Within binary-encounter-Bethe (BEB) theory on G0W0 levels//ωB97X-D3(BJ), gaseous Pd(CO) (name: carbonylpalladium) (remark: not checked against measurements) is found to have an electron-impact TICS at 10 eV of 0.439 Å², an electron-impact TICS at 12 eV of 1.38 Å², an electron-impact TICS at 15 eV of 2.65 Å², an electron-impact TICS at 20 eV of 4.68 Å², an electron-impact TICS at 30 eV of 7.46 Å² and an electron-impact TICS at 50 eV of 9.75 Å².

a Hf adatom on Rh(111) was studied in PBEsol, where its d_TS(ad–Rh), shortest, lowest-barrier hop equals 2.34 Å, its height above the topmost atom of the clean surface at the saddle point of the lowest-barrier hop equals 1.85 Å, its Bader charge at the saddle point for the most favorable hop equals 1.24 e and its adatom spin moment magnitude (Hirshfeld) at the lowest-barrier hopping saddle point equals 0.00 μ_B.

Within r²SCAN, interstitial N at the coincidence interface of Si-terminated NiSi2(111) with O-terminated α-quartz SiO2(0001) (one solute atom per 0.88 nm², matched at 7:4 surface cells, rotated by 19.1°, SiO2 strained by 2.4% and 2.4%) (remark: not checked against measurements; an idealized interface, with no sites tried inside the SiO2; the partner has distorted) is found to have a ground-state-site segregation energy from an interstitial site in bulk NiSi2 (negative if energetically favourable) of -2.70 eV.

Intact adsorbed ClF3 on Si(100)-(2×1):H,NH2 with one of each on every dimer and all NH2 along the same edge of the row (coverage 0.85 per nm²) was studied in r2SCAN on r2SCAN+rVV10 geometries (remark: at best metastable, as a reacted form is lower), where its vacuum-level shift upon adsorption (vs. the adsorbate-free surface) equals 0.59 eV.

Within RPBE, an unsaturated Ga bond with As_2O back-bonds near the interface of Al2O3 on cation-terminated In0.5Ga0.5As(001) (0.5 Å into the In0.5Ga0.5As from interface 1, the upper cation-terminated (001) face of In0.5Ga0.5As against Al2O3, total charge 0, reaction: Ga-H → bare Ga + H on a nearby anion) (remark: one path at one site in one model; not checked against measurements) is found to have an E_TS − E_IS of 1.14 eV, a reverse barrier of 0.26 eV and a reaction energy of 0.88 eV.

A nickel dopant on an yttrium site (Ni(Y)) in cubic Y2O3 (on the Y site with 6 O neighbours at a mean 2.28 Å, net spin 2 μB at charge -1 and 1 μB at charge -2, in a metastable form at charge -1) was studied in HSE06 (remark: one vibration describes it poorly; such barriers missed their lab check, and real ones can be far lower), where its classical electron capture barrier at charge -1 from the configuration coordinate diagram equals 0.04 eV and its Marcus barrier for electron capture in charge state -1 equals 0.02 eV.

A C atom (in CH3O; bonded to 3 H and O) of the adsorbed product of the step MeOH → OMe* + H* (MeOH dissociates at a bond to H) on O-precovered Ru(0001) (0.25 ML, hcp sites, 2×2) (coverage 0.99 per nm²) was studied in RPBE ΔSCF on r2SCAN+rVV10 geometries (remark: not checked against measurements; the product may have lower forms), where its core-level C 1s binding-energy shift (relative to C bonded to 3 H and O in gaseous MeOH, after adding the adsorbate-free surface's work function) equals -1.60 eV.

The band of the torsion of OH bonded to Hf (one mode per cell) at the reacting site before the step O-Hf(C5H5)(NMe2)(OH)* + H2O → O-Hf(C5H5)(OH)2* + HNMe2 (earlier: HfCp(NMe2)3 binds at O-H and loses NMe2 as HNMe2, then H2O replaces the grafted group's NMe2 with OH, releasing HNMe2) on α-cristobalite SiO2(101) surface with 4.9 single silanol groups per nm² (1.6 nm² cell) was studied in rev-vdW-DF2 (remark: such values missed their lab check in r2SCAN+rVV10; less sure, as it couples to atoms that were held), where its band position (harmonic approximation) equals 549 cm⁻¹.

Within HISS, a titanium-site vacancy (V(Ti)) in tetragonal TiSrO3 in I4/mcm (net spin 0 μB at charge -2 and 1 μB at charge -3, in a metastable form at charge -2) (remark: one charge is never the lowest (negative U); depends on the cell's size; may include a distortion of the host itself; from an extrapolated curve; such values missed their lab check) is found to have a relaxation energy in charge state -2, from the equilibrium geometry of charge state -3 of 3.81 eV and a relaxation energy in charge state -3, from the equilibrium geometry of charge state -2 of 4.57 eV.

Within PBEsol on HSE06 geometries, a gold dopant on a gallium site (Au(Ga)) in ZnGaInO4 in P2/m (Ga and Zn ordered in rows, charge -1, spin 1/2, about Cs symmetry, nucleus: Ga with 5 O at 1.91 to 1.97 Å, 3.12 Å from the atom with the most spin) is found to have a ⁶⁹Ga quadrupole coupling constant of -15.3 MHz and a net spin within the atom's Voronoi cell of 0.000 electrons.

Within r2SCAN-D4//ωB97X-D3(BJ), the gas-phase oxidative addition IrCl(CO)3 + SiH2Cl2 → IrH(SiHCl2)Cl(CO)3 (remark: the same calculation in ωB97M-V missed its lab check on transition metals' reaction enthalpies) is found to have a ΔH_rxn at 298 K of -67.4 kJ mol⁻¹.

Vacancy-mediated migration of cadmium in NbN in P-6m2 (on Nb's site, paired with a vacancy of Nb) was studied in RPBE on r2SCAN geometries (remark: not checked against measurements; activation energies built on it missed their lab check), where its migration barrier within the (001) plane equals 2.99 eV, its upper limit on the migration energy for diffusion in all three dimensions equals 3.40 eV and its energy of the highest solute–vacancy exchange transition state above the lowest-energy solute–vacancy pair equals 1.26 eV.

Within r²SCAN, Mo diffusion along the coincidence-site-lattice interface between Ir(111) and O-terminated α-quartz SiO2(0001) (matched at 13:4 surface cells, rotated by 13.9°, SiO2 strained by -0.4% and -0.4%) (remark: this method missed its lab check; an idealized interface; metastable, as the host can rebuild around the defect) is found to have an E_m(Mo_i) along [-101], interstitial or interstitialcy of 1.87 eV and an E_m(Mo_i) along [1-21], interstitial or interstitialcy of 1.87 eV.

a dangling bond on a Ge atom back-bonded to two Ge and one Si, near the interface between SiO2 and unstrained Si0.25Ge0.75(001) (0.5 Å into the Si0.25Ge0.75 from interface 2, total charge 0, reaction: Ge• + H2O → Ge-OH + H) was studied in RPBE + transition-state theory with a kT/h prefactor (remark: one path at one site in one model; the released atom ends up bonded, not free; an end point may not be fully relaxed; more than one step, with one saddle converged; not checked against measurements), where its log10 of the forward rate constant (s⁻¹) from the ZPE-corrected barrier at 125 °C equals -9.3 and its log10 of the forward rate constant (s⁻¹) from the ZPE-corrected barrier at 400 °C equals 0.0.

Within r2SCAN+rVV10, a free-standing wurtzite (P6_3mc) GaN(0001) slab with 7 cation layers (2×2 cell, with 3 × (OH⁻ added on the positive face and H⁺ added on the negative face), doped with 1 Y for Ga per 35 Å² cell, dopants in the outermost cation layer at the polarization's negative face) (remark: not checked against measurements) is found to have an average bond-vector distortion on doping, cation layer 7 counted from the P⁺ face of 0.21 Å.

A carbon dopant on an oxygen site adjacent to a tin dopant on an indium site (C(O)–Sn(In)) in cubic In2O3 (charge 0, spin 1/2, on the In site with 6 O at a mean 2.18 Å, about C1 symmetry, nucleus: Sn with 5 O at 2.09 to 2.16 Å and 1 C at 2.12 Å, part of the defect, 2.12 Å from the atom with the most spin) was studied in PBEsol on HSE06 geometries (remark: the isotropic part lacks core polarization), where its isotropic ¹¹⁹Sn hyperfine coupling constant A_iso equals 493 MHz and its A_dip(¹¹⁹Sn) (A∥ = A_iso + 2A_dip) equals 4.91 MHz.

the gas-phase DEA channel Co(SiH3)(CO)4 + e⁻ → Co(SiH3)(CO)3⁻ (rearranged) + CO was studied in r2SCAN-D4//ωB97X-D3(BJ) (remark: not checked against measurements; the double hybrid and the other functionals disagree), where its 0 K thermochemical threshold energy equals -0.61 eV.

perovskite BaZrO3 with 1 Mg for Zr and 1 O vacancy in 8 formula units (lowest arrangement found, stress-free, space group P4mm, pseudocubic axes a ≤ b ≤ c) was studied in r2SCAN+rVV10 (remark: this method missed its lab check; functionals disagree on whether it's polar; its symmetry isn't settled), where its soft-mode frequency along the a axis equals 117 cm⁻¹, its soft phonon frequency for polarization along b equals 117 cm⁻¹, its frequency of the soft mode polarized along c equals 87 cm⁻¹, its soft-mode fraction of the ionic dielectric tensor component ε_ion,aa equals 0.13, its soft-mode fraction of the ionic dielectric constant along b equals 0.13 and its fraction of the c-axis ionic permittivity due to the soft mode equals 0.25.

An O atom (neighbours Ga at 1.90 Å (which has 5 O), In at 2.16 Å (5 O), In at 2.17 Å (6 O); 3.92 Å from the defect) at an O vacancy (charge 0; the missing O was bonded to 1 In and 2 Ga; nearest metals Ga at 1.4 Å, Ga at 1.7 Å, In at 2.3 Å, Ga at 3.5 Å and Zn at 3.6 Å) in amorphous In-Ga-Zn oxide (In:Ga:Zn = 2:3:1) (1 eV broadening, energy scale calibrated to ZnO's measured peak) was studied in r2SCAN with half a core hole (remark: such values missed their lab check; a learned potential made the glass), where its X-ray absorption onset E_onset at the O K edge (0.25 Mb criterion) equals 531.74 eV, its O K-edge XAS centroid (528–548 eV) equals 538.46 eV, its energy of the 1st of 3 peaks in the oxygen K-edge X-ray absorption spectrum equals 534.2 eV, its photon energy of O K-edge absorption peak 2 of 3 equals 537.9 eV and its O K-edge photoabsorption peak location (no. 3 of 3) equals 541.9 eV.

the reaction AlH(acac)* → Al(acac)* + H* on Al/Ru-terminated RuAl(110) (acac: acetylacetonate) was studied in RPBE//rev-vdW-DF2 (remark: this method puts whole depositions too far uphill), where its energy of reaction with all species adsorbed separately equals 0.17 eV.

the gas-phase dissociative ionization e⁻ + LaEt2(OH) → LaEt2 + OH⁺ + 2 e⁻ was studied in r2SCAN-D4//ωB97X-D3(BJ) (remark: not checked against measurements), where its 0 K thermochemical threshold energy equals 18.18 eV.

Within HSE06 on r2SCAN geometries, an O atom (bonded to 1 In and 2 Ga; 3.47 Å from the defect) at interstitial H (charge -1; as H on metal; nearest metals Ga at 1.7 Å, In at 1.9 Å, Ga at 3.1 Å, Ga at 3.2 Å and In at 3.2 Å) in a-In-Ga-O (cation ratio In:Ga = 1:2) (remark: such values missed their lab check; a learned potential made the glass; usually not the lowest form at this charge; includes a lasting rearrangement of the glass) is found to have a C_Q (e²qQ/h) of ¹⁷O of 3.72 MHz.

Within PBE0-D3(BJ)/SMD//B3LYP-D4, the wet-etch step in which HCl in water breaks the Ge-Se bond of the GeSe cluster model GeH2(OH)-SeGeH3 (3 further explicit waters, etchant at 1 mol/L, its parts already together, an alternative to the lowest path found, direct path with no adduct) (remark: this method missed its lab check; the vibrations don't confirm a saddle) is found to have a ΔG‡(25 °C, largest rise from reactants or any earlier minimum) of 56.2 kJ mol⁻¹.

The band of the torsion of OH bonded to Hf (mixed with the Hf-O stretch of OH bonded to Hf; one mode per cell) at the reacting site before the step OH* + MeSO3H → O3SMe* + H2O on hydroxylated monoclinic HfO2(-111), with 2.3 terminal OH and 2.3 bridging OH per nm² (1.3 nm² cell) was studied in PBEsol (remark: such values missed their lab check in r2SCAN+rVV10), where its band position (harmonic approximation) equals 537 cm⁻¹.

Within r²SCAN, interstitial O near the interface of amorphous HfO2 on amorphous SiO2 (5.0 Å into the amorphous SiO2 from interface 1, bonded to 1 O + 1 Si at charge 0, bonded to 2 Si at charge -2) (remark: one site in one model; the same calculation in HSE06 missed its lab check) is found to have an effective correlation energy U_eff at charge state -1 of 0.17 eV.

The nearest metal to an H on metal at an O vacancy holding two H (charge 0) in a-Ga-Zn-O (cation ratio Ga:Zn = 2:1) was studied in LAK on r2SCAN geometries (remark: such values missed their lab check; a learned potential made the glass), where its mean absolute ⁷¹Ga quadrupolar coupling constant C_Q over 15 sites where that atom is Ga equals 19.7 MHz, its ⁷¹Ga nuclear quadrupole coupling constant C_Q (smallest absolute value, 15 sites with Ga in that position) equals 7.2 MHz, its largest absolute ⁷¹Ga NQCC (C_Q) across 15 sites where that atom is Ga equals 34.3 MHz and its ⁷¹Ga NMR C_Q magnitude spread (1σ, 15 sites where that atom is Ga) equals 6.8 MHz.

Within rev-vdW-DF2, atomic O on acac-precovered Mo(110) (1.7 acac/nm²) (1.75 nm² cell, acac: acetylacetonate) (remark: this method missed its lab check on clean surfaces; the search may have missed a lower arrangement of the layer) is found to have a ΔE_form (ref. H2O(g) and H2(g)) of -1.89 eV.

gaseous Hf(NMe2)3(OSiH3) (name: tris(dimethylamido)(siloxo)hafnium) was studied in binary-encounter-Bethe (BEB) theory on Hartree-Fock orbitals with an ωB97M-V threshold (remark: not checked against measurements), where its electron-impact TICS at 8 eV equals 0.00677 Å², its electron-impact TICS at 10 eV equals 0.906 Å², its electron-impact TICS at 12 eV equals 1.97 Å², its electron-impact TICS at 15 eV equals 4.63 Å², its electron-impact TICS at 20 eV equals 11.4 Å² and its electron-impact TICS at 30 eV equals 21.8 Å².

Within DD-r2SCAN, a hydrogen interstitial (H(i)) in theta-Al2O3 (net spin 1 μB at charge 0 and 0 μB at charge -1) (remark: one charge is never the lowest (negative U); such values missed their lab check) is found to have a vertical photoluminescence energy for electron capture at charge 0 of 1.24 eV, a vertical defect-to-conduction-band transition energy, initial charge -1 of 6.56 eV, a vertical photoluminescence energy for hole capture at charge -1 of 2.09 eV and a vertical excitation energy from the VBM to the defect level, initial charge state 0 of 7.41 eV.

A fluorine dopant on an oxygen site adjacent to a fluorine dopant on an oxygen site (F(O)–F(O)) in rutile (TiO2) (charge 0, spin 1, about C2 symmetry, nucleus: O with 3 Ti at 1.86 to 2.03 Å, 2.03 Å from the atom with the most spin, mean of 2 alike) was studied in HSE06, where its principal component of A(¹⁷O) with the smallest absolute value equals 0.37 MHz, its ¹⁷O HFC principal value A_ii (second largest in magnitude) equals 3.74 MHz, its largest-magnitude principal value of the ¹⁷O hyperfine tensor equals 4.37 MHz and its core spin-polarisation contribution to A_iso(¹⁷O) equals -0.48 MHz.

Within rev-vdW-DF2, CH2C(CH)O adsorbed on Al/Cu-terminated η2-CuAl(001) (axes b < c < a) is found to have a shortest C–Al bond length between adsorbate and surface of 1.96 Å, a shortest C–Cu bond length between adsorbate and surface of 2.20 Å, a shortest O–Al bond length between adsorbate and surface of 1.79 Å, a d_max(C-H) within the adsorbate of 1.10 Å, a maximum C–C bond distance in the adsorbate of 1.45 Å and an adsorbate C–O bond length of 1.32 Å.

the homogeneous gas reaction WOF4 + N2H4 → W(NH2NH)(OH)F4 (addition route) was studied in r2SCAN-D4//ωB97X-D3(BJ) (remark: not checked against measurements), where its ΔH_rxn at 298 K equals -44.6 kJ mol⁻¹.